At the r2SCAN+rVV10 level, rhombohedral TeSe₂ (R3̄m) (remark: has imaginary modes; may be too low, without LO-TO splitting) shows a highest phonon frequency of 227 cm-1.

At the r2SCAN level, hexagonal BaYSi₄N₇ (P6₃mc) shows a highest phonon frequency of 1055 cm-1, a highest longitudinal phonon frequency at gamma of 1055 cm-1, a mean phonon frequency of 503 cm-1, a Debye temperature of the mean phonon frequency of 965 K, a widest phonon gap of 35 cm-1 and a zero point energy of 93.6 meV/atom.

At the r2SCAN level, NaSrRhH6 (F-43m) shows a highest phonon frequency of 1930 cm-1, a mean phonon frequency of 772 cm-1, a Debye temperature of the mean phonon frequency of 1481 K, a widest phonon gap of 599 cm-1, a zero point energy of 143.6 meV/atom and an isochoric specific heat at 298 K of 0.507 J/(g K).

According to r2SCAN+rVV10, rhombohedral Sb₄Se₃ (R3̄m) (remark: may be too low, without LO-TO splitting) has a highest phonon frequency of 197 cm-1.

At the r2SCAN+U level, monoclinic CuNiFe₄O₈ (C2/m) shows a highest phonon frequency of 700 cm-1, a mean phonon frequency of 355 cm-1, a Debye temperature of the mean phonon frequency of 681 K, a widest phonon gap of 0 cm-1, a zero point energy of 66.0 meV/atom and an isochoric specific heat at 298 K of 0.569 J/(g K).

According to r2SCAN+rVV10, triclinic C₁₈H₂₀CuN₄O₆ (P1̄) has a highest phonon frequency of 3212 cm-1, a mean phonon frequency of 1124 cm-1, a Debye temperature of the mean phonon frequency of 2157 K, a widest phonon gap of 1264 cm-1, a zero point energy of 209.1 meV/atom and an isochoric specific heat at 298 K of 0.998 J/(g K).

According to r2SCAN, monoclinic K₂H₂Se (C2/c) (remark: has imaginary modes) has a highest phonon frequency of 4243 cm-1.

According to r2SCAN, hexagonal HoPdZn (P6̄2m) has a highest phonon frequency of 184 cm-1, a mean phonon frequency of 109 cm-1, a Debye temperature of the mean phonon frequency of 210 K, a widest phonon gap of 15 cm-1, a zero point energy of 20.3 meV/atom and an isochoric specific heat at 298 K of 0.217 J/(g K).

At the r2SCAN+U level, NiO (Fm-3m) shows a highest phonon frequency of 577 cm-1, a highest longitudinal phonon frequency at gamma of 577 cm-1, a mean phonon frequency of 325 cm-1, a Debye temperature of the mean phonon frequency of 624 K, a widest phonon gap of 10 cm-1 and a zero point energy of 60.5 meV/atom. Measurements on NiO (Fm-3m) find a zone-centre LO phonon of 577 cm⁻¹ (298 K, neutron scattering) and a Debye temperature of 579 K (298 K, from elastic constants, sound velocities).

According to r2SCAN, hexagonal Ba₃(BO₃)As (P6₃/mmc) has a highest phonon frequency of 1244 cm-1, a highest longitudinal phonon frequency at gamma of 1240 cm-1, a mean phonon frequency of 316 cm-1, a Debye temperature of the mean phonon frequency of 606 K, a widest phonon gap of 303 cm-1 and a zero point energy of 58.7 meV/atom.

At the r2SCAN+rVV10 level, orthorhombic Pb₂Cu₃O₂(NO₃)₂(SeO₃)₂ (Cmc2₁) shows a highest phonon frequency of 1409 cm-1, a highest longitudinal phonon frequency at gamma of 1405 cm-1, a mean phonon frequency of 409 cm-1, a Debye temperature of the mean phonon frequency of 785 K, a widest phonon gap of 270 cm-1 and a zero point energy of 76.1 meV/atom.

At the r2SCAN level, triclinic Sr₂Cu(HSeO₃)₂(SeO₃)₂ (P1̄) shows a highest phonon frequency of 3421 cm-1, a highest longitudinal phonon frequency at gamma of 3421 cm-1, a mean phonon frequency of 470 cm-1, a Debye temperature of the mean phonon frequency of 902 K, a widest phonon gap of 2215 cm-1 and a zero point energy of 87.4 meV/atom.

According to r2SCAN+rVV10, monoclinic Sb₂Te₃ (C2/m) has a highest phonon frequency of 174 cm-1, a highest longitudinal phonon frequency at gamma of 173 cm-1, a mean phonon frequency of 92 cm-1, a Debye temperature of the mean phonon frequency of 176 K, a widest phonon gap of 0 cm-1 and a zero point energy of 17.0 meV/atom. In the lab, Sb2Te3 (R-3m) shows a Debye temperature of 160 K (approximate value).

At the r2SCAN level, tetragonal SrCu₆P₂ (P4/mmm) shows a highest phonon frequency of 337 cm-1, a mean phonon frequency of 169 cm-1, a Debye temperature of the mean phonon frequency of 324 K, a widest phonon gap of 15 cm-1, a zero point energy of 31.4 meV/atom and an isochoric specific heat at 298 K of 0.395 J/(g K).

At the r2SCAN level, triclinic Ca₃Cr₃N₅ (P1̄) shows a highest phonon frequency of 702 cm-1, a mean phonon frequency of 327 cm-1, a Debye temperature of the mean phonon frequency of 628 K, a widest phonon gap of 12 cm-1, a zero point energy of 60.9 meV/atom and an isochoric specific heat at 298 K of 0.631 J/(g K).

According to r2SCAN, karrooite (MgTi₂O₅) (Cmcm) has a highest phonon frequency of 904 cm-1, a highest longitudinal phonon frequency at gamma of 904 cm-1, a mean phonon frequency of 400 cm-1, a Debye temperature of the mean phonon frequency of 766 K, a widest phonon gap of 0 cm-1 and a zero point energy of 74.3 meV/atom.

At the r2SCAN+rVV10 level, rhombohedral Ag₃SbTe₃ (R3̄) shows a highest phonon frequency of 151 cm-1, a highest longitudinal phonon frequency at gamma of 147 cm-1, a mean phonon frequency of 85 cm-1, a Debye temperature of the mean phonon frequency of 163 K, a widest phonon gap of 0 cm-1 and a zero point energy of 15.8 meV/atom.

At the r2SCAN+U level, rhombohedral Mg₂FePtO₆ (R3) (remark: may be too low, without LO-TO splitting) shows a highest phonon frequency of 672 cm-1.

According to r2SCAN+U, trirutile V₂WO₆ has a highest phonon frequency of 843 cm-1, a mean phonon frequency of 381 cm-1, a Debye temperature of the mean phonon frequency of 730 K, a widest phonon gap of 71 cm-1, a zero point energy of 70.8 meV/atom and an isochoric specific heat at 298 K of 0.439 J/(g K).

At the r2SCAN level, dolomite-type BaTi(BO₃)₂ shows a highest phonon frequency of 1407 cm-1, a highest longitudinal phonon frequency at gamma of 1404 cm-1, a mean phonon frequency of 507 cm-1, a Debye temperature of the mean phonon frequency of 972 K, a widest phonon gap of 235 cm-1 and a zero point energy of 94.2 meV/atom.

At the r2SCAN level, CuU3O10 (P-1) shows a highest phonon frequency of 913 cm-1, a highest longitudinal phonon frequency at gamma of 913 cm-1, a mean phonon frequency of 317 cm-1, a Debye temperature of the mean phonon frequency of 608 K, a widest phonon gap of 22 cm-1 and a zero point energy of 58.9 meV/atom.

According to r2SCAN, Ba3Ga2Al3 (P63/mmc) has a highest phonon frequency of 272 cm-1, a mean phonon frequency of 133 cm-1, a Debye temperature of the mean phonon frequency of 255 K, a widest phonon gap of 47 cm-1, a zero point energy of 24.8 meV/atom and an isochoric specific heat at 298 K of 0.302 J/(g K).

At the r2SCAN+rVV10 level, CsBa2SnS4Cl (I4/mcm) shows a highest phonon frequency of 407 cm-1, a highest longitudinal phonon frequency at gamma of 407 cm-1, a mean phonon frequency of 147 cm-1, a Debye temperature of the mean phonon frequency of 283 K, a widest phonon gap of 144 cm-1 and a zero point energy of 27.4 meV/atom.

At the r2SCAN+rVV10 level, trigonal BaSn₂Te₃ (P3̄m1) shows a highest phonon frequency of 144 cm-1, a highest longitudinal phonon frequency at gamma of 143 cm-1, a mean phonon frequency of 77 cm-1, a Debye temperature of the mean phonon frequency of 148 K, a widest phonon gap of 0 cm-1 and a zero point energy of 14.3 meV/atom.

According to r2SCAN, orthorhombic AgCuS (Pnma) has a highest phonon frequency of 347 cm-1, a mean phonon frequency of 148 cm-1, a Debye temperature of the mean phonon frequency of 284 K, a widest phonon gap of 46 cm-1, a zero point energy of 27.6 meV/atom and an isochoric specific heat at 298 K of 0.346 J/(g K).

At the r2SCAN+U level, trigonal BaFeRhO₆ (P312) shows a highest phonon frequency of 660 cm-1, a mean phonon frequency of 353 cm-1, a Debye temperature of the mean phonon frequency of 678 K, a widest phonon gap of 56 cm-1, a zero point energy of 65.7 meV/atom and an isochoric specific heat at 298 K of 0.437 J/(g K).

At the r2SCAN+U+rVV10 level, CdCl2-type CoCl₂ shows a highest phonon frequency of 287 cm-1, a highest longitudinal phonon frequency at gamma of 284 cm-1, a mean phonon frequency of 183 cm-1, a Debye temperature of the mean phonon frequency of 352 K, a widest phonon gap of 0 cm-1 and a zero point energy of 34.1 meV/atom.

At the r2SCAN level, CsCN5 (P21/c) shows a highest phonon frequency of 1499 cm-1, a mean phonon frequency of 632 cm-1, a Debye temperature of the mean phonon frequency of 1213 K, a widest phonon gap of 174 cm-1, a zero point energy of 117.6 meV/atom and an isochoric specific heat at 298 K of 0.444 J/(g K).

At the r2SCAN level, cubic WFeSi (F4̄3m) (remark: may be too low, without LO-TO splitting) shows a highest phonon frequency of 446 cm-1.

According to r2SCAN, tetragonal CaNi₂Si₂ (I4/mmm) has a highest phonon frequency of 359 cm-1, a mean phonon frequency of 233 cm-1, a Debye temperature of the mean phonon frequency of 447 K, a widest phonon gap of 72 cm-1, a zero point energy of 43.3 meV/atom and an isochoric specific heat at 298 K of 0.520 J/(g K).

According to r2SCAN, orthorhombic Rb₃AsO₄ (Pnma) has a highest phonon frequency of 834 cm-1, a highest longitudinal phonon frequency at gamma of 834 cm-1, a mean phonon frequency of 267 cm-1, a Debye temperature of the mean phonon frequency of 513 K, a widest phonon gap of 360 cm-1 and a zero point energy of 49.7 meV/atom.

According to r2SCAN+rVV10, CaCl2-type CaBr₂ (Pnnm) has a highest phonon frequency of 262 cm-1, a highest longitudinal phonon frequency at gamma of 262 cm-1, a mean phonon frequency of 119 cm-1, a Debye temperature of the mean phonon frequency of 228 K, a widest phonon gap of 16 cm-1 and a zero point energy of 22.1 meV/atom.